Calculated properties

MACE-MPA-0 (machine-learned potential) run on NbBaO3 (P63/mmc), point defect La_Ba (site 1 of 2), substituted fraction x = 1/6 finished: substitutional energy = -0.07 eV
LDA run on ZrHfN2Cl2, point defect V_Hf^0 in a sheet, 24-atom simulation cell (remark: doubtful) finished: conduction band minimum below the vacuum level = 6.67 eV